DFT results

Crystal, Space group, Functional, E_form [eV per atom]
orthorhombic CaZnSi, Pnma, r²SCAN, -0.5